Simulation summary

[TASK] Pr2Zr2O5S2 [I4/mmm, tetragonal], under 7.5 GPa: net magnetic moment μ = 0.36 Bohr magnetons per atom
[MS0] dimanganese nitride (Mn2N) [Pnnm, orthorhombic], +2% biaxial strain in (001), no Poisson relaxation: net magnetic moment μ = 1.64 Bohr magnetons per atom
[rSCAN] Cd2Mn2SeTe3 [P3m1]: net magnetic moment μ = 1.25 Bohr magnetons per atom
[AM05] CaCo2AsP [I4mm, tetragonal]: net magnetic moment μ = 0.22 Bohr magnetons per atom